According to r²SCAN, 2D SnTe (monolayer, SnS prototype) (at +2% biaxial strain, in a form that is relaxed from a start with the two planes slid opposite ways, and the metals close together between the chalcogens, on the polar form's lattice) (remark: not checked against measurements) has an energy relative to the polar form of 135.83 meV per 4-atom cell.